amorphous SiO2 surface with F at an areal density of 4.1 atoms/nm², surface Si atom (bonded to 3 O, and to Cl of the adsorbate; 3.3 Å below the adsorbate-free surface's top heavy atom) beside reacted MoOCl4 (split into Cl3MoO (on O) and Cl (on Si)), coverage 0.69 per nm² by HSE06 ΔSCF on r2SCAN+rVV10 geometries (remark: its lab check passed, but had no case like this; one small patch, and a learned potential made the glass; the surface is metastable, as it has a lower form; other products may be lower) -> Si 2p3/2 core ionization energy (relative to the vacuum level of the surface with no adsorbate, calibrated using one experimental peak) 109.47 eV, XPS chemical shift of Si 2p3/2 from the substrate component -0.10 eV
Si(100)(2×1) with 0.5 ML NH2 and 0.5 ML H paired on each dimer, with NH2 confined to one side of the row, surface Si atom (bonded to H and 3 Si; 1.7 Å below the surface's top heavy atom; one of 4 alike) by r2SCAN ΔSCF on r2SCAN+rVV10 geometries -> Si 2p3/2 CEBE (vs. vacuum, calibrated to one measured line) 103.53 eV, XPS chemical shift of Si 2p3/2 from the substrate component 0.28 eV, Si 2p3/2 BE shift from the substrate line (initial-state part only) 0.02 eV, final-state (screening) contribution to the Si 2p3/2 binding energy shift from the substrate line 0.26 eV
clean NiSi(010) surface (indexed in Pnma with b as the shortest axis), surface Si atom (bonded to 4 Ni and Si, and to N of the adsorbate; level with the adsorbate-free surface's top heavy atom) beside intact adsorbed NO, coverage 0.89 per nm² by RPBE ΔSCF on r2SCAN+rVV10 geometries (remark: its lab check passed, but had no case like this; the thin slab distorts; the surface is metastable, as it has a lower form; at best metastable, as a reacted form is lower) -> binding energy of the Si 2p3/2 photoemission line (zero at the Fermi level, calibrated using one measured line) 99.63 eV, XPS chemical shift of Si 2p3/2 from the substrate component -0.05 eV
β-Si3N4(0001) surface with 6.0 NH2 and 6.0 NH groups per nm², surface Si atom (bonded to 4 N; 2.9 Å below the surface's top heavy atom; one of 9 alike) by PBEsol ΔSCF on r2SCAN+rVV10 geometries (remark: its lab check passed, but had no case like this) -> Si 2p3/2 CEBE (vs. vacuum, calibrated to one measured line) 104.59 eV
bare CoSi2(111), ending in a Si-Co-Si trilayer, surface Si atom (bonded to 3 Co and 2 Si, and to Cl and Ti of the adsorbate; 0.1 Å below the adsorbate-free surface's top heavy atom) beside reacted TiCl4 (split into Cl3Ti (on Co and Si) and Cl (on Co and Si)), coverage 0.91 per nm² by PBEsol ΔSCF on r2SCAN+rVV10 geometries (remark: its lab check passed, but had no case like this; other products may be lower) -> binding energy of the Si 2p3/2 photoemission line (zero at the Fermi level, calibrated using one measured line) 99.72 eV, XPS chemical shift of Si 2p3/2 from the substrate component 0.14 eV